Simulation summary

compound; case; theory; remark; C_Q (e²qQ/h) of ¹⁷O [MHz]
amorphous InGaZnO4; "O atom (bonded to 1 In, 1 Ga and 2 Zn; 3.07 Å from the defect) at an O vacancy (charge +2; the missing O was bonded to 3 In; nearest metals In at 2.1 Å, In at 2.2 Å, In at 2.2 Å, Zn at 3.0 Å and In at 3.2 Å)"; LAK on r²SCAN geometries; "such values missed their lab check; a learned potential made the glass"; -1.41